First-principles data

HgKSb (space group P6₃/mmc)
functional: r²SCAN+rVV10
real part of the dielectric function at 633 nm: 13
imaginary relative permittivity (2nk) at 633 nm: 5.8

Ba2Sr3In5Sn (space group P-6m2)
functional: DFT (r2SCAN)
real part of the dielectric function at 633 nm: -0.55
imaginary relative permittivity (2nk) at 633 nm: 21

Ir₂NiV (space group P4/mmm)
functional: DFT (r2SCAN)
real part of the dielectric function at 633 nm: -4.4
imaginary relative permittivity (2nk) at 633 nm: 54

Ga₃Ca₃Si (space group C2/m)
functional: DFT (r2SCAN)
real part of the dielectric function at 633 nm: 1.7
imaginary relative permittivity (2nk) at 633 nm: 16

Y3Ga2Sn2 (space group Immm)
functional: DFT (r2SCAN)
real part of the dielectric function at 633 nm: 9.4
imaginary relative permittivity (2nk) at 633 nm: 21

SnPtY (space group P6̄2m)
functional: DFT (r2SCAN)
real part of the dielectric function at 633 nm: 2.3
imaginary relative permittivity (2nk) at 633 nm: 21

AgPd₂Y (space group Fm3̄m)
functional: DFT (r2SCAN)
real part of the dielectric function at 633 nm: -0.65
imaginary relative permittivity (2nk) at 633 nm: 7.1

Sc2PdZn (space group P4/mmm)
functional: DFT (r2SCAN)
real part of the dielectric function at 633 nm: -3.6
imaginary relative permittivity (2nk) at 633 nm: 9.9

AgPt₃Ba₂Si₄ (space group P4̄m2)
functional: DFT (r2SCAN)
real part of the dielectric function at 633 nm: -8.0
imaginary relative permittivity (2nk) at 633 nm: 12

Zr4GaAlC2 (space group P-6m2)
functional: DFT (r2SCAN)
real part of the dielectric function at 633 nm: 2.2
imaginary relative permittivity (2nk) at 633 nm: 16

NdCo2Si2 (space group I4/mmm)
functional: DFT (r2SCAN)
real part of the dielectric function at 633 nm: -0.17
imaginary relative permittivity (2nk) at 633 nm: 13

Hf₄SnC₂Bi (space group P6̄m2)
functional: DFT (r2SCAN)
real part of the dielectric function at 633 nm: -1.3
imaginary relative permittivity (2nk) at 633 nm: 14